Computed values

With hybrid DFT (HSE06), we obtain for AlPS<sub>4</sub> (#23) a theoretical band gap of 3.56 eV.